Calculated properties

compound	symmetry	theory	volume [Å³ per atom]
BaSrH3I	C2/m	DFT (PBEsol)	20.7